## BeMn4Se2Te3 (space group Cm), on the lattice of BeCd4Se2Te3
SevenNet-l3i5 (machine-learned potential) results
remark: without LO-TO splitting
maximum zone-center phonon frequency (no LO-TO splitting): 372 cm⁻¹

## AuAlS2 (space group R-3m)
GGA-PBEsol results
atomic volume: 19.1 Å³/atom

## cubic Ge3 Ru4 Zr1 (space group Im$\bar{3}$m, no. 229)
GGA-PBEsol results
longitudinal acoustic velocity (polycrystalline average): 5.612 km s⁻¹
isotropic aggregate V$_S$: 2.679 km s⁻¹
θ$_D$^el: 370.2 K

## LuScAu2O6 (space group P2/m), +3% biaxial strain in the (100) plane
PET-MAD-S 1.6 (machine-learned potential) results
energy difference ΔE with respect to the unstrained lattice: 24.64 meV atom⁻¹
average in-plane normal stress (+ tensile, − compressive): 9.394 GPa

## rhombohedral Sc2 Se2 Te1 (space group R$\bar{3}$m, no. 166)
MGGAC results
hole effective mass m$_h$* harmonically averaged over directions: 0.330 m_0

## monoclinic In2 Nb1 O8 Ta1 (space group P2, no. 3), (010) biaxial strain, ε = +1.5%
LDA results
theoretical energy gap: 3.20 eV

## monoclinic Ag1 C1 O1 P1 (space group P2$_1$/m, no. 11)
r²SCAN+D3(BJ) results
theoretical energy gap: 1.81 eV

## monoclinic S1 Te5 Zn6 (space group Cm, no. 8), +2% biaxial (001) strain at constant perpendicular cell length
PET-MAD-S 1.6+D3(BJ) (machine-learned potential) results
energy difference ΔE with respect to the unstrained lattice: 6.895 meV atom⁻¹
average in-plane normal stress (+ tensile, − compressive): 2.008 GPa

## trigonal Al9 Cu1 Rh2 (space group P$\bar{3}$m1, no. 164)
GGA-PBEsol results
atomic volume: 14.4 Å³/atom

## rhombohedral In2 S3 Sb2 Te3 (space group R$\bar{3}$m, no. 166), with the lattice vectors of Bi$_2$Sb$_2$S$_3$Te$_3$
r²SCAN+D3(BJ) results
minimum optical phonon frequency ω$_{min}$ at the Γ point (imaginary modes negative): -118.9 cm⁻¹

## tetragonal La1 Ru1 Si1 (space group P4/nmm, no. 129)
GGA-PBEsol results
density of states within about 0.2 eV of the Fermi energy: 0.728 states/eV per atom
shear modulus (VRH average): 42.75 GPa
VRH-averaged elastic modulus E: 108.8 GPa
elastic stiffness constant C$_{11}$: 193.4 GPa
elastic stiffness constant C$_{12}$: 80.12 GPa
elastic stiffness constant C$_{13}$: 40.01 GPa

## CaCu2AlS4 (space group I-42m)
MS2 results
theoretical energy gap: 0.00 eV

## cubic Na2 O6 Te1 Ti1 (space group Fm$\bar{3}$m, no. 225)
MACE-MPA-0 (machine-learned potential) results
atomic volume: 11.8 Å³/atom

## FrPdH (space group Cmcm)
GGA-PBEsol results
shear modulus (VRH average): 5.94 GPa
VRH-averaged elastic modulus E: 16.23 GPa
ν (Hill average): 0.366
longitudinal acoustic velocity (polycrystalline average): 2.002 km s⁻¹
isotropic aggregate V$_S$: 0.921 km s⁻¹

## triclinic Ag1 Ge1 In1 S3 Te1 (space group P1, no. 1)
GGA-PBEsol results
mean bond length at the Te site for 3-fold coordination: 2.692 Å

## hexagonal Cu2 Mg1 Sr1 (space group P6$_3$/mmc, no. 194)
r²SCAN results
bulk resistivity at room temperature: 11.7 μΩ cm

## rhombohedral Al2 Ga3 P4 Sb1 (space group R3m, no. 160)
r²SCAN results
theoretical lowest direct bandgap: 0.372 eV

## trigonal C5 Mo1 Si3 Ti1 (space group P3m1, no. 156), (0001) biaxial strain, ε = +1%
r²SCAN results
out-of-plane strain ε$_⊥$ for the (0001) orientation: -0.498 %

## monoclinic ordered W$_{0.5}$Mo$_{0.5}$Se$_2$ (space group Cm, no. 8), under 2 GPa
PET-OMAD-S+D3(BJ) (machine-learned potential) results
remark: without LO-TO splitting
maximum zone-center phonon frequency (no LO-TO splitting): 349 cm⁻¹

## tetragonal Cu2 Ga1 S4 Sc1 (space group I$\bar{4}$, no. 82)
GGA-PBEsol results
low-frequency dielectric constant: 11.5

## monoclinic As2 Mg1 Pb2 (space group C2/m, no. 12)
AM05 results
density of states within about 0.4 eV of the Fermi energy: 0.248 states/eV per atom

## monoclinic ordered Zn$_{0.5}$Hg$_{0.5}$Se (space group Cm, no. 8)
HSEsol results
theoretical energy gap: 0.78 eV

## rhombohedral S2 Se2 Te1 Zn5 (space group R3m, no. 160)
Stillinger-Weber (force field) results
minimum optical phonon frequency ω$_{min}$ at the Γ point (imaginary modes negative): 46.75 cm⁻¹

## ScGaIn2S6 (space group Pm)
r²SCAN results
low-frequency dielectric constant: 11.8